Simulation summary

Q: What does WC give for a neutral N vacancy (site 3 of 4) in B3N2P in Cm (36 atoms per supercell, pure elements as reference) (remark: doubtful: it includes the strain energy of another functional's geometry)?
A: The E_f is 3.36 eV.

Task: estimate the DFT (PBEsol) result for a neutral Zn antisite on the Ge site in chalcopyrite-type ZnGeP2 (32 atoms per supercell, pure elements as reference).
Answer: E_f 1.05 eV

Task: estimate the DFT (PBEsol) result for a neutral Hf vacancy (site 1 of 2) in Hf2Ti2NbN5 in Imm2 (50-atom cell, from the pure elements) (remark: doubtful).
Answer: E_f 2.72 eV

Task: estimate the DFT (PBE) result for a neutral lattice vacancy in gray antimony (Sb) (referenced to the elemental phases, 32 atoms per supercell, biaxial ε_∥ = -2% in (0001)) (remark: doubtful: it includes the strain energy of another functional's geometry).
Answer: E_f 0.79 eV
As measured, Sb (rhombohedral, R-3m) has a vacancy formation energy of 1.4 eV.

Q: What does PET-OMAD-S (machine-learned potential) give for a neutral In interstitial in InAl2P3 in I-4m2 (30-atom cell, from the pure elements)?
A: The E_f is 3.47 eV.

Q: What does DFT (PBEsol) give for a neutral Ru vacancy in ZrRuNiSi2 in I-4m2 (25-atom cell, from the pure elements) (remark: doubtful: it includes the strain energy of another functional's geometry)?
A: The E_f is 1.50 eV.

Task: estimate the r2SCAN meta-GGA result for a neutral V vacancy in VFe2Sn in Fm-3m (32-atom cell, from the pure elements) (remark: not the ground state; doubtful: it includes the strain energy of another functional's geometry).
Answer: E_f 2.36 eV

Task: estimate the SevenNet-0 (machine-learned potential) result for a neutral Pb antisite on the Se site in Pb3MgSe2Te2 in R-3m (32 atoms per supercell, pure elements as reference).
Answer: E_f 1.99 eV

Task: estimate the r2SCAN+D3(BJ) result for a neutral Bi antisite on the Pd site in Bi2Pd in I4/mmm (in the palladium-rich limit, using a cell of 27 atoms).
Answer: E_f 2.62 eV

Task: estimate the PBE+D3(BJ) result for a neutral Nb vacancy (site 1 of 2) in ordered NbWS0.5Se3.5 in P3m1 (48 atoms per supercell, pure elements as reference).
Answer: E_f 4.18 eV

Task: estimate the spline MEAM (force field) result for a neutral lattice vacancy in Si in I4_1/amd (referenced to the elemental phases, 32 atoms per supercell, biaxial ε_∥ = -0.8% in (001)).
Answer: E_f 3.49 eV
Measurements on Si (Fd-3m) find a vacancy formation energy of 4 eV (high-purity bulk, annealed in hydrogen).

Task: estimate the MACE-MPA-0 (machine-learned potential) result for a neutral Si antisite on the Pt site (site 4 of 4) in ordered PtGe0.25Si0.75 in Pm (32 atoms per supercell, pure elements as reference).
Answer: E_f 2.57 eV

Q: What does DFT (PBE) give for a neutral Li interstitial in LiNbO2 in P63/mmc (under +1% of biaxial strain in the (0001) plane, 32-atom cell, from the pure elements)?
A: The E_f is 2.60 eV.

Task: estimate the PBE+D3(BJ) result for neutral interstitial O in CdAs2O6 in P-31m (27 atoms per supercell, pure elements as reference) (remark: doubtful: it includes the strain energy of another functional's geometry).
Answer: E_f 2.46 eV

Q: What does DFT (PBEsol) give for a neutral Ga antisite on the Al site in ordered Ga0.5Al0.5P in I-42d (32 atoms per supercell, pure elements as reference)?
A: The E_f is 0.33 eV.

Q: What does DFT (PBE) give for a neutral Zr vacancy in HfZrCN in P4/mmm (32-atom cell, from the pure elements) (remark: doubtful: it includes the strain energy of another functional's geometry)?
A: The E_f is 4.84 eV.

Task: estimate the DFT (PBE) result for a neutral Se antisite on the Te site in a sheet of ordered In0.5Ga0.5Se0.5Te0.5 (36 atoms per supercell, pure elements as reference).
Answer: E_f -0.60 eV

Task: estimate the PBE+D3(BJ) result for a neutral Zr antisite on the Hf site in ordered Hf0.5Zr0.5SeTe in P2/m (24 atoms per supercell, pure elements as reference).
Answer: E_f -0.09 eV

Q: What does DFT (PBEsol) give for a neutral interstitial H atom in C15 LuAl2 (in the aluminum-rich limit, using a cell of 24 atoms)?
A: The E_f is -0.02 eV.

Q: What does MACE-MPA-0 (machine-learned potential) give for a neutral interstitial Cu atom in WSSe in P-3m1 (24-atom supercell, +1.5% in-plane biaxial strain, (0001)-oriented in the ordered crystal's frame, pure-element reservoirs) (remark: doubtful: it includes the strain energy of another functional's geometry)?
A: The E_f is 1.26 eV.

Task: estimate the r2SCAN meta-GGA result for a neutral Ru vacancy in B2 RuAl in Pm-3m (in the ruthenium-rich limit, using a cell of 32 atoms).
Answer: E_f 1.73 eV

Task: estimate the DFT (PBE) result for a neutral Te vacancy (site 3 of 5) in ordered Mg0.2Zn0.8Te in Cm (30 atoms per supercell, pure elements as reference) (remark: doubtful: it includes the strain energy of another functional's geometry).
Answer: E_f 2.78 eV

Task: estimate the r2SCAN+D4 result for a neutral Se vacancy in Cd3SSeTe in P3m1 (24-atom supercell, -1.5% in-plane biaxial strain, (0001)-oriented in the ordered crystal's frame, pure-element reservoirs) (remark: doubtful: it includes the strain energy of another functional's geometry).
Answer: E_f 2.85 eV

Task: estimate the PBE+D3 result for a neutral P antisite on the As site in ordered AlP0.75As0.25 in Amm2 (referenced to the elemental phases, 32 atoms per supercell, biaxial ε_∥ = -1.2% in (001)) (remark: doubtful: it includes the strain energy of another functional's geometry).
Answer: E_f -0.51 eV

Q: What does rev-vdW-DF2 give for a neutral Pb vacancy (next to 4 C) in Pb4C3Ge in P-4m2 (32 atoms per supercell, pure elements as reference) (remark: doubtful: it includes the strain energy of another functional's geometry)?
A: The E_f is 3.82 eV.

Q: What does DFT (PBE) give for a neutral Ta vacancy (3-fold site) in Ta8C5 in R-3m (26-atom cell, Ta-rich)?
A: The E_f is 3.05 eV.

Q: What does vdW-DF-cx give for a neutral interstitial H atom in CdI2-type HfSe2 (biaxially strained by +0.8% in the (0001) plane, supercell of 27 atoms, hafnium-rich) (remark: doubtful: it includes the strain energy of another functional's geometry)?
A: The E_f is 0.97 eV.

Task: estimate the r2SCAN meta-GGA result for a neutral Pt vacancy in a sheet of PtSe2 (in the platinum-rich limit, using a cell of 36 atoms) (remark: doubtful: it includes the strain energy of another functional's geometry).
Answer: E_f 3.68 eV

Q: What does vdW-DF2 give for a neutral Al vacancy (site 2 of 4) in Ti2NbAl9 in P-1 (24 atoms per supercell, pure elements as reference) (remark: doubtful: it includes the strain energy of another functional's geometry)?
A: The E_f is 2.22 eV.

Q: What does r2SCAN+D4 give for a neutral K vacancy in KO3Br in R3m (45 atoms per supercell, pure elements as reference) (remark: doubtful: it includes the strain energy of another functional's geometry)?
A: The E_f is 5.81 eV.

Task: estimate the DFT (PBEsol) result for neutral interstitial Mg in Mg2Pb in P-3m1 (in the magnesium-rich limit, using a cell of 27 atoms) (remark: doubtful).
Answer: E_f 1.22 eV

Task: estimate the r2SCAN+D3(BJ)-ATM result for a neutral Cl vacancy in CdCl2 in R-3m (48-atom cell, Cd-rich) (remark: doubtful: it includes the strain energy of another functional's geometry).
Answer: E_f 1.80 eV